## YRuIrSi2 (I-4m2)
DFT-HSE06 results
theoretical band gap: 0.00 eV

## Zr$_{2}$HfScN$_{4}$ (P2/m)
DFT-r2SCAN results
elastic constant C$_{11}$: 477 GPa
elastic constant C$_{12}$: 130 GPa
elastic constant C$_{13}$: 157 GPa
elastic constant C$_{22}$: 479 GPa
elastic constant C$_{23}$: 158 GPa
elastic constant C$_{33}$: 450 GPa

## Sn$_{2}$Ti$_{6}$C (Fm$\bar{3}$m)
DFT-r2SCAN results
E$_{form}$: -0.52 eV atom⁻¹

## TlRbCsCl$_{3}$ (P2$_{1}$/m)
r2SCAN+rVV10 results
minimum Tl–Cl interatomic distance: 3.04 angstrom
minimum Rb–Cl interatomic distance: 3.24 angstrom
minimum Cs–Cl interatomic distance: 3.45 angstrom

## Pd$_{3}$CdK$_{4}$O$_{8}$ (C2/m)
r2SCAN shifted to the HSE06 gap results
static refractive index n(0): 2.37
electronic contribution to the dielectric constant: 5.62
index of refraction at 589 nm: 2.61
birefringence in the long-wavelength limit: 0.472
birefringence at a wavelength of 589 nm: 0.769
photon energy hν at the 1 per micron onset of direct absorption: 2.43 eV

## Zn$_{3}$Ca$_{5}$ (I4/mcm)
DFT-r2SCAN results
E$_{form}$: -0.19 eV atom⁻¹

## In$_{5}$ZnMg$_{4}$ (P4/mmm)
DFT-r2SCAN results
E$_{form}$: -0.08 eV atom⁻¹

## PdS (palladium monosulfide) (P4$_{2}$/mmc)
DFT-r2SCAN results
lightness (L*): 75
a* coordinate in CIELAB color space: -3
color parameter b*: 3
CIE 1976 a,b chroma: 4